First-principles data

monoclinic Au5Zr (C2/m, #12) by r2SCAN meta-GGA → d_NN(Au–Au) 2.84 Å, shortest Zr–Au distance 2.90 Å
monoclinic ZrLiNaSe3 (P21/m, #11) by r2SCAN meta-GGA → shortest Li–Se distance 2.56 Å, shortest Zr–Se distance 2.58 Å, shortest Na–Se distance 2.90 Å
LiCa2CuN2 (P42/mnm) by r2SCAN meta-GGA → shortest Cu–N distance 1.84 Å, shortest Li–N distance 1.88 Å, shortest Ca–N distance 2.49 Å
trigonal PuLiCs2Br6 (P-3m1, #164) by r2SCAN+rVV10 → shortest Li–Br distance 2.75 Å, shortest Pu–Br distance 2.85 Å, shortest Cs–Br distance 3.84 Å
tetragonal Rh2Ti2La (I4/mmm, #139) by r2SCAN meta-GGA → shortest Ti–Rh distance 2.52 Å, shortest La–Rh distance 3.34 Å
Na3Dy3HfS8 (R-3m) by r2SCAN meta-GGA → shortest Hf–S distance 2.58 Å, shortest Dy–S distance 2.72 Å, shortest Na–S distance 2.89 Å
monoclinic Au2AgRbS2 (C2/m, #12) by r2SCAN+rVV10 → shortest Au–S distance 2.33 Å, shortest Ag–S distance 2.42 Å, shortest Rb–S distance 3.41 Å
AgAu7In2Bi2 (C2/m) by r2SCAN meta-GGA → shortest Au–In distance 2.71 Å, shortest Au–Bi distance 2.86 Å, shortest Ag–Au distance 2.93 Å, d_NN(Au–Au) 2.93 Å